DFT results

According to r²SCAN, orthorhombic Bi2GeSe5 (Pnma, #62) has a formation energy per atom of -0.36 eV per atom.
According to HSEsol, tetragonal LiAlTiSe4 (I-4, #82) has a formation energy per atom of -1.10 eV per atom.
According to GGA-PBEsol, hexagonal NbFe2AlC2 (P63/mmc, #194) has a formation energy per atom of -0.29 eV per atom.
According to r²SCAN, Ta4Si (P2/c) has a formation energy per atom of -0.33 eV per atom.
At the r2SCAN+U+rVV10 level, CrWF7 (P-1) shows a formation energy per atom of -2.80 eV per atom.
According to r2SCAN+U, Ni2ScO3 (P21/m) has a formation energy per atom of -2.04 eV per atom.
At the r2SCAN+rVV10 level, monoclinic Fe4VSe5 (C2/m, #12) shows a formation energy per atom of -0.32 eV per atom.
At the r²SCAN level, Sc3Co4Pd2In2Sn (Immm) shows a formation energy per atom of -0.48 eV per atom.
According to r²SCAN, monoclinic BaRh2Si2 (P21/c, #14) has a formation energy per atom of -0.96 eV per atom.
At the r2SCAN+rVV10 level, orthorhombic Ti4CO2 (Cmmm, #65) shows a formation energy per atom of -1.97 eV per atom.
According to r2SCANh, tetragonal Ba2Sm2ZnNiMnFeO10 (P-4m2, #115) has a formation energy per atom of -2.65 eV per atom.
At the r²SCAN level, Sr3HfO5 (Fm-3m) shows a formation energy per atom of -3.13 eV per atom.
According to r²SCAN, orthorhombic BaNb2Co2As4 (Pmna, #53) has a formation energy per atom of -0.64 eV per atom.
At the r2SCAN+U level, TlWO3 (I41/a) shows a formation energy per atom of -1.77 eV per atom.
At the r2SCAN+U level, tetragonal FePO4 (I41md, #109) shows a formation energy per atom of -1.81 eV per atom. Experimentally, FePO4 (phase not stated) has a formation enthalpy of -299.6 kcal/mol (298 K).
According to r2SCAN+rVV10, triclinic MgZnNiPtS4 (P-1, #2) has a formation energy per atom of -0.84 eV per atom.